Calculated properties

Compound, Space group, Functional, Energy of formation [eV per atom]
orthorhombic SnAl₂GaIrSc₃Ge, Ima2, PET-OMat-S (machine-learned potential), -0.76
CoCu4Ti7, Cmm2, DFT (r2SCAN), 0.03